Calculated properties

Formula & Space group & Functional & Result \\
\hline
CsAuO & I4/mmm, No. 139 & DFT-HSE06 & c44 5.92 GPa; VRH Poisson's ratio 0.329; longitudinal acoustic velocity (polycrystalline average) 2.296 km/s; transverse sound velocity v_t of the polycrystalline aggregate 1.160 km/s; Debye temperature from elastic constants 128.1 K \\
MoRu6Co3 & P3m1 & PET-OMat-S (machine-learned potential) & c44 119.3 GPa; VRH Poisson's ratio 0.268 \\
MoGeSi & P4/mmm & PET-OMat-S (machine-learned potential) & c44 146.3 GPa; VRH Poisson's ratio 0.184; longitudinal acoustic velocity (polycrystalline average) 6.963 km/s; transverse sound velocity v_t of the polycrystalline aggregate 4.335 km/s; Debye temperature from elastic constants 584.1 K \\
ordered CdS₀.₅Te₀.₅ & I-42d, No. 122 & PET-OMat-S+D3(BJ) (machine-learned potential) & c44 20.27 GPa; VRH Poisson's ratio 0.373; longitudinal acoustic velocity (polycrystalline average) 3.451 km/s; transverse sound velocity v_t of the polycrystalline aggregate 1.551 km/s; Debye temperature from elastic constants 168.4 K \\
CaCuO2 & P4/mmm & PET-OMAD-S (machine-learned potential) & c44 34.64 GPa; VRH Poisson's ratio 0.288; longitudinal acoustic velocity (polycrystalline average) 6.639 km/s; transverse sound velocity v_t of the polycrystalline aggregate 3.625 km/s; Debye temperature from elastic constants 533.5 K \\
Au5Ag2Cu & I4/mmm & PET-OMAD-S (machine-learned potential) & c44 39.65 GPa; VRH Poisson's ratio 0.395; longitudinal acoustic velocity (polycrystalline average) 3.406 km/s; transverse sound velocity v_t of the polycrystalline aggregate 1.422 km/s; Debye temperature from elastic constants 189.2 K \\
delafossite CuInO2 & R-3m & DFT-r2SCAN & c44 18.90 GPa; VRH Poisson's ratio 0.371; longitudinal acoustic velocity (polycrystalline average) 5.503 km/s; transverse sound velocity v_t of the polycrystalline aggregate 2.492 km/s; Debye temperature from elastic constants 349.9 K \\
Fe4Pt5Ni & P4/mmm & PET-OMat-S (machine-learned potential) & c44 166.8 GPa; VRH Poisson's ratio 0.276; longitudinal acoustic velocity (polycrystalline average) 5.191 km/s; transverse sound velocity v_t of the polycrystalline aggregate 2.887 km/s; Debye temperature from elastic constants 406.7 K \\
Ag₁₂Al₅Ga & P-62m, No. 189 & PET-OMat-S (machine-learned potential) & c44 26.23 GPa; highest phonon frequency at q = 0 for the cell used in the calculation 247.1 cm-1; mixing enthalpy with respect to P-62m Ag₂Al and P-62m Ag₂Ga 1.525 meV per atom; VRH Poisson's ratio 0.333; longitudinal acoustic velocity (polycrystalline average) 4.047 km/s; transverse sound velocity v_t of the polycrystalline aggregate 2.025 km/s \\
Ti₇Co₆ & R-3m, No. 166 & MACE-MPA-0 (machine-learned potential) & c44 37.68 GPa; VRH Poisson's ratio 0.338; longitudinal acoustic velocity (polycrystalline average) 5.828 km/s; transverse sound velocity v_t of the polycrystalline aggregate 2.884 km/s; Debye temperature from elastic constants 405.1 K \\
ZrTiV2N4 & R3m & PET-MAD-S 1.6 (machine-learned potential) & c44 177.5 GPa; VRH Poisson's ratio 0.278 \\
HfZrSn & P4/nmm, No. 129 & MACE-MPA-0 (machine-learned potential) & c44 34.16 GPa; VRH Poisson's ratio 0.352 \\
Zr₃PtPd₂Zn₃ & P-62m, No. 189 & PET-OMat-S (machine-learned potential) & c44 48.20 GPa; VRH Poisson's ratio 0.358; longitudinal acoustic velocity (polycrystalline average) 4.438 km/s; transverse sound velocity v_t of the polycrystalline aggregate 2.089 km/s; Debye temperature from elastic constants 268.8 K \\
K2OsRuO6 & R-3m & PET-OMat-S (machine-learned potential) & c44 86.40 GPa; highest phonon frequency at q = 0 for the cell used in the calculation 648.2 cm-1; VRH Poisson's ratio 0.266; longitudinal acoustic velocity (polycrystalline average) 6.471 km/s; transverse sound velocity v_t of the polycrystalline aggregate 3.654 km/s; Debye temperature from elastic constants 526.7 K \\
CdIn₂SnAs₄ & I-42m, No. 121 & DFT-PBEsol & c44 33.93 GPa; VRH Poisson's ratio 0.302; longitudinal acoustic velocity (polycrystalline average) 3.978 km/s; transverse sound velocity v_t of the polycrystalline aggregate 2.118 km/s; Debye temperature from elastic constants 231.6 K \\
ordered In₀.₂Ga₀.₈As₀.₂Sb₀.₈ & R3m, No. 160 & PET-OMat-S (machine-learned potential) & c44 23.55 GPa; VRH Poisson's ratio 0.255; H_V (empirical estimate) 3.878 GPa; longitudinal acoustic velocity (polycrystalline average) 3.843 km/s; transverse sound velocity v_t of the polycrystalline aggregate 2.205 km/s; Debye temperature from elastic constants 234.6 K \\